DFT results

When Sn substituting for Ge in FeAlGe (space group I4mm) (1 in 9) is calculated with mBEEF (remark: doubtful: it includes the strain energy of another functional's geometry), the substitutional energy is 1.1 eV. When Pd-site Cd (Cd_Pd) in tetragonal PdNi6 (space group I4/mmm, no. 139) (substitution level 1/5) is calculated with r²SCAN+rVV10 (remark: doubtful: it includes the strain energy of another functional's geometry), the substitutional energy is 0.1 eV. We ran r²SCAN+SOC on Nb-site Hf (Hf_Nb) in tetragonal NbRh (space group P4/mmm, no. 123) (substitution level 1/16) (remark: doubtful) and found that its substitutional energy is -0.7 eV. We ran SevenNet-l3i5 (machine-learned potential) on Se-site Br (Br_Se) in 2H-niobium diselenide (substitution level 1/16) (remark: doubtful: it includes the strain energy of another functional's geometry) and found that its substitutional energy is 0.0 eV. When La-site Hf (Hf_La) in rhombohedral Rb3LaCl6 (space group R-3, no. 148) (substitution level 1/4) is calculated with r²SCAN+D3(BJ), the substitutional energy is 3.3 eV. When Zn-site Cd (Cd_Zn) in tetragonal Mg2HgZnTe4 (space group P-4m2, no. 115) (substitution level 1/4) is calculated with r²SCAN+D3(BJ)-ATM, the substitutional energy is -0.1 eV. When Mn-site Ni (Ni_Mn) (site 2 of 3) in monoclinic Mn4CrO8 (space group C2/m, no. 12) (substitution level 1/8) is calculated with DFT-PBEsol (remark: not the ground state), the substitutional energy is 1.8 eV. When Cr substituting for Ge in chalcopyrite ZnGeAs2 (space group I-42d) (1 in 8) is calculated with BEEF-vdW (remark: doubtful: it includes the strain energy of another functional's geometry), the substitutional energy is 0.9 eV. We ran DFT (LDA) on P-site Ge (Ge_P) (8-fold site) in monoclinic Sr3Cd2P4 (space group C2/m, no. 12) (substitution level 1/16) (remark: doubtful: it includes the strain energy of another functional's geometry) and found that its substitutional energy is 0.9 eV. We ran DFT-PBEsol on Ga-site In (In_Ga) (12-fold site) in monoclinic Y7Ga3N2 (space group P2/m, no. 10) (substitution level 1/6) and found that its substitutional energy is -0.1 eV. We ran DFT-HSE06 on Se-site Bi (Bi_Se) (3-fold site) in orthorhombic KCuZrSe3 (space group Cmcm, no. 63) (substitution level 1/18) (remark: doubtful: it includes the strain energy of another functional's geometry) and found that its substitutional energy is 3.2 eV. When Nb-site Hf (Hf_Nb) (4-fold site) in orthorhombic NaNb3O8 (sodium triniobate) (space group Pmmn, no. 59) (substitution level 1/12) is calculated with r²SCAN+D3(BJ), the substitutional energy is 0.5 eV. We ran r²SCAN+D3(BJ)-ATM on Zn-site Cd (Cd_Zn) in lithium niobate-type zinc metagermanate (substitution level 1/8) and found that its substitutional energy is 1.1 eV. When Mo-site W (W_Mo) (site 1 of 2) in orthorhombic ZrTaMo2S8 (space group Pmm2, no. 25) (substitution level 1/4) is calculated with HSE06+D3(BJ), the substitutional energy is 0.1 eV. When Ti-site Mo (Mo_Ti) in A15 Ti3Au (substitution level 1/24) is calculated with r²SCAN+SOC, the substitutional energy is 0.3 eV. When Zn-site Sb (Sb_Zn) in tetragonal BaZnSe2 (space group P42/m, no. 84) (substitution level 1/8) is calculated with DFT-r2SCAN, the substitutional energy is 2.0 eV. We ran optB88-vdW on Ag substituting for Pd in SrPd4In6 (space group I-42m) (1 in 12) (remark: doubtful: it includes the strain energy of another functional's geometry) and found that its substitutional energy is 1.0 eV. When S-site P (P_S) (next to 2 Mo and 1 W) in orthorhombic W2TiMoS8 (space group Pmm2, no. 25) (substitution level 1/32) is calculated with HSE06+D3(BJ) (remark: doubtful: it includes the strain energy of another functional's geometry), the substitutional energy is 2.1 eV. We ran vdW-DF-cx on Sc-site W (W_Sc) in NiAs-type scandium monotelluride (substitution level 1/24) (remark: doubtful: it includes the strain energy of another functional's geometry) and found that its substitutional energy is 4.6 eV. When Te-site Br (Br_Te) (site 2 of 4) in orthorhombic Cd5Hg3Se2Te6 (space group Pmm2, no. 25) (substitution level 1/12) is calculated with PET-OMat-S (machine-learned potential), the substitutional energy is -0.5 eV. When Sr-site Ta (Ta_Sr) in orthorhombic SrHgPb (space group Cmc21, no. 36) (substitution level 1/8) is calculated with SevenNet-l3i5 (machine-learned potential), the substitutional energy is 4.1 eV. We ran DFT-HSE06 on Zr-site Sc (Sc_Zr) in tetragonal ZrV2Ga4 (space group I4/mmm, no. 139) (substitution level 1/4) and found that its substitutional energy is 0.0 eV. When Ti-site Cd (Cd_Ti) in rocksalt titanium carbide (substitution level 1/16) is calculated with DFT-PBEsol, the substitutional energy is 7.5 eV. When Cd-site Hg (Hg_Cd) (site 2 of 5) in monoclinic Cd5ZnS3Te3 (space group Cm, no. 8) (substitution level 1/15) is calculated with PET-OMat-S (machine-learned potential), the substitutional energy is 0.9 eV.